Computed values

crystal; space group; functional; result
LaNiIr; P-6m2; r2SCAN; ρλ product along the least favorable axis 53.0 ×10⁻¹⁶ Ω m²
La4RhPtTe2; P2/m; r2SCAN+rVV10; ρλ product along the least favorable axis 25.9 ×10⁻¹⁶ Ω m²
MoNiRu2; P4/mmm; r2SCAN; ρλ product along the least favorable axis 9.85 ×10⁻¹⁶ Ω m²
AcRuOsSi2; I-4m2; r2SCAN; ρλ product along the least favorable axis 29.5 ×10⁻¹⁶ Ω m²
VRh3Zn2; P4/mmm; r2SCAN; ρλ product along the least favorable axis 22.3 ×10⁻¹⁶ Ω m²
CoRh2Ge4; C2/m; r2SCAN; ρλ product along the least favorable axis 48.4 ×10⁻¹⁶ Ω m²
WMnP2; P6_3/mmc; r2SCAN; ρλ product along the least favorable axis 26.3 ×10⁻¹⁶ Ω m²
La6RuAu2O; P2_1/c; r2SCAN; ρλ product along the least favorable axis 52.3 ×10⁻¹⁶ Ω m²
Ni13Cu3; Amm2; r2SCAN; "ρλ product along the least favorable axis 8.70 ×10⁻¹⁶ Ω m²; transport spin polarization Pt 76 %"
Sc8Au2C3N3; P-3m1; r2SCAN; ρλ product along the least favorable axis 323 ×10⁻¹⁶ Ω m²
TaSiSe; P4/nmm; r2SCAN+rVV10; ρλ product along the least favorable axis 85.4 ×10⁻¹⁶ Ω m²
BaPt2P2; P4/nmm; r2SCAN; ρλ product along the least favorable axis 56.2 ×10⁻¹⁶ Ω m²
Ca2Au12Zn5; R-3m; r2SCAN; ρλ product along the least favorable axis 16.5 ×10⁻¹⁶ Ω m²
RuRh2Pt3; P2_1/m; r2SCAN; ρλ product along the least favorable axis 8.96 ×10⁻¹⁶ Ω m²
ZrZnGe; Pnma; r2SCAN; ρλ product along the least favorable axis 58.9 ×10⁻¹⁶ Ω m²
CsBiN; C2/m; r2SCAN+rVV10; ρλ product along the least favorable axis 145 ×10⁻¹⁶ Ω m²
BaSr2Ga2Si2; Immm; r2SCAN; ρλ product along the least favorable axis 302 ×10⁻¹⁶ Ω m²
ErCo12B6; R-3m; r2SCAN; "ρλ product along the least favorable axis 17.2 ×10⁻¹⁶ Ω m²; transport spin polarization Pt 53 %"
FePt8Cu2; C2/m; r2SCAN; ρλ product along the least favorable axis 21.5 ×10⁻¹⁶ Ω m²
Sr2Pt4ZnSb3; P-4m2; r2SCAN; ρλ product along the least favorable axis 32.3 ×10⁻¹⁶ Ω m²
Ti5Re4Rh; P4/mmm; r2SCAN; ρλ product along the least favorable axis 21.3 ×10⁻¹⁶ Ω m²
Ta3V2W; Cmmm; r2SCAN; ρλ product along the least favorable axis 20.7 ×10⁻¹⁶ Ω m²
Sc5Se8; C2/m; r2SCAN+rVV10; ρλ product along the least favorable axis 64.5 ×10⁻¹⁶ Ω m²
La8InGa2; C2/m; r2SCAN; ρλ product along the least favorable axis 42.8 ×10⁻¹⁶ Ω m²
Sr2Sc2Bi2S; I4/mmm; r2SCAN+rVV10; "ρλ product along the least favorable axis 68.0 ×10⁻¹⁶ Ω m²; transport spin polarization Pt 32 %"
CaAu2Bi; Amm2; r2SCAN; ρλ product along the least favorable axis 16.6 ×10⁻¹⁶ Ω m²
Ti2CoPt; P2/m; r2SCAN; "ρλ product along the least favorable axis 35.8 ×10⁻¹⁶ Ω m²; transport spin polarization Pt 6 %"
Mg3Pt4Si2; C2/m; r2SCAN; ρλ product along the least favorable axis 21.0 ×10⁻¹⁶ Ω m²
La6GeP2S3; C2/m; r2SCAN+rVV10; ρλ product along the least favorable axis 27.9 ×10⁻¹⁶ Ω m²
Ti2FeCo3; R-3m; r2SCAN; "ρλ product along the least favorable axis 12.8 ×10⁻¹⁶ Ω m²; transport spin polarization Pt 49 %"
Sc4Sb3; C2/m; r2SCAN; "ρλ product along the least favorable axis 49.0 ×10⁻¹⁶ Ω m²; transport spin polarization Pt 1 %"
Ag4AuSe2; Cc; r2SCAN; ρλ product along the least favorable axis 61.9 ×10⁻¹⁶ Ω m²